| Compound | Space group | Method | Mean atomic volume [A^3/atom] |
|---|---|---|---|
| yttrium nickel borocarbide (YNi2B2C) | I4/mmm, no. 139 | PET-OMat-S (machine-learned potential) | 10.9 |